According to HSE06 on r²SCAN geometries, an O atom (bonded to 1 In, 2 Ga and 1 Zn; 3.30 Å from the defect) at interstitial H (charge -1; as a hydroxyl; nearest metals Ga at 2.4 Å, Zn at 2.5 Å, In at 2.5 Å, Zn at 3.0 Å and In at 3.0 Å) in amorphous InGaZnO₄ with a low mass density of 4.75 g cm⁻³ (remark: such values missed their lab check; a learned potential made the glass; it may ionize in a larger cell; metals trap two of the electrons, and in HSE06 such forms are almost never as stable as charge +1) has a quadrupole coupling C_Q of ¹⁷O of -3.68 MHz.